First-principles data

- P42/nmc tetragonal HfO₂, Sr on 3.12% of cation sites, compensating O vacancies on 1.56% of O sites, coherent with the (001) plane of the polar phase at -2% biaxial strain, in its own most stable orientation, one SQS supercell (Hf₃₁SrO₆₃): r²SCAN (remark: the same calculation in r2SCAN+rVV10 missed its lab check; the tetragonal cell is distorted, and is tetragonal only on average; linear only in small fields) average clamped static dielectric constant 28.5, clamped out-of-plane static dielectric constant with the c axis lying in the film plane 34.8, lowest principal low-frequency permittivity at constant strain, electronic plus ionic 22.3, second-largest principal static permittivity at constant strain 25.7, highest principal component of the static clamped-strain permittivity 37.6
- monoclinic (P21/c) ZrO2 with Sr on 6.25% of the cation sites and compensating vacancies on 3.12% of the O sites, clamped to the polar phase's (001) plane at 0% biaxial strain, in its own lowest orientation, one quasi-random Zr30Sr2O62 cell: GGA-PBEsol (remark: not checked against measurements) average clamped static dielectric constant 20.8, out-of-plane static dielectric constant (constant strain, long axis parallel to the film normal, twofold axis perpendicular to it) 17.6, one third of the trace of the optical dielectric tensor 5.19, lowest principal low-frequency permittivity at constant strain, electronic plus ionic 17.5, second-largest principal static permittivity at constant strain 22.1, highest principal component of the static clamped-strain permittivity 22.9
- anatase cell of 8 TiO₂ units in which calcium replaces 2 of the titanium atoms and 2 oxygen atoms are missing, most stable ordering identified (P1̄), optimized at zero stress, undistorted anatase axes labeled so that a ≤ b, single-domain state at 0 K and fixed strain: DFT-LDA (remark: the same calculation in r2SCAN+rVV10 missed its lab check; the anatase cell is probably only metastable; the anatase cell is partly reconstructed) Tr(ε_static)/3 13.1, static k-value in the a direction 12.8, static εr along b 11.1, static dielectric tensor component εcc 15.4
- Gd,Sc-codoped polar orthorhombic (Pca2_1) ZrO₂ with Gd on 3.12% and Sc on 3.12% of the cation sites and compensating vacancies on 1.56% of the O sites, zero external stress, random alloy modelled by one Zr₃₀GdScO₆₃ SQS: HSE average clamped static dielectric constant 24.7, ε11^S (static, a = long axis) 20.8, ε22^S (static) 26.2, static relative permittivity εr along the polar c-axis at constant strain 27.1
- La/Nb co-substituted HfO₂ (monoclinic, P21/c) with cation fractions of 3.12% and 3.12%, respectively, zero external stress, random alloy modelled by one Hf₃₀LaNbO₆₄ SQS: r²SCAN average clamped static dielectric constant 18.6, lowest principal low-frequency permittivity at constant strain, electronic plus ionic 15.2, second-largest principal static permittivity at constant strain 19.4, highest principal component of the static clamped-strain permittivity 21.3
- Y-doped rutile TiO₂ with 2 Y replacing Ti and 1 O vacancy per 8 formula units, energetically most favorable arrangement found, (110) epilayer strained to match IrO₂, Cm space group, axes of the rutile parent cell with a ≤ b, single-domain fixed-cell response at 0 K: r²SCAN+rVV10 with PBEsol's Born charges and ε∞ (remark: this method missed its lab check; the rutile cell is partly reconstructed; functionals disagree on how polar it is; for one orientation of the dopants; the cell is polar, so this may be a frozen ferroelectric's response; undoped rutile TiO2 comes out much too soft) Tr(ε_static)/3 51.0, static εr perpendicular to the film surface 15.8, static k-value in the a direction 25.8, static εr along b 33.0, static dielectric tensor component εcc 94.3
- P42/nmc tetragonal HfO₂ containing 6.25% silicon on the metal sites, coherent with the (001) plane of the polar phase at +2% biaxial strain, in its own most stable orientation, one SQS supercell (Hf₃₀Si₂O₆₄): GGA-PBEsol (remark: the same calculation in r2SCAN+rVV10 missed its lab check; the tetragonal cell is distorted, and is tetragonal only on average) average clamped static dielectric constant 20.7, clamped out-of-plane static dielectric constant with the c axis lying in the film plane 22.9, lowest principal low-frequency permittivity at constant strain, electronic plus ionic 17.7, second-largest principal static permittivity at constant strain 21.4, highest principal component of the static clamped-strain permittivity 23.1
- P42/nmc tetragonal ZrO₂, Ca on 3.12% of cation sites, compensating O vacancies on 1.56% of O sites, coherent with the (001) plane of the polar phase at -1% biaxial strain, in its own most stable orientation, one SQS supercell (Zr₃₁CaO₆₃): DFT-LDA (remark: the same calculation in r2SCAN+rVV10 missed its lab check) average clamped static dielectric constant 38.0, clamped out-of-plane static dielectric constant with the c axis lying in the film plane 48.1, lowest principal low-frequency permittivity at constant strain, electronic plus ionic 21.1, second-largest principal static permittivity at constant strain 43.9, highest principal component of the static clamped-strain permittivity 48.9